| formula | system | functional | remark | reaction energy of ligand uptake [eV] |
|---|---|---|---|---|
| MgF2(110) slab | reaction Mg* + F* + H2O(g) → Mg(OH)* + HF(g) at a top Mg atom (originally bonded to 5 F), surface unit cell of 1.58 nm² | HSE06-D3(BJ)//r2SCAN+rVV10 | not checked against measurements | 0.53 |